Calculated properties

r2SCAN run on AlOF [Pnma] finished: enthalpy of formation = -3.48 eV per atom
PBE run on Tm3Co4Ni3B2 [C2/m] finished: enthalpy of formation = -0.48 eV per atom
r2SCAN+rVV10 run on SiO(OH)F [P212121] finished: enthalpy of formation = -2.53 eV per atom
r2SCAN run on Co2Cr3MoO8 [R-3m] finished: enthalpy of formation = -1.97 eV per atom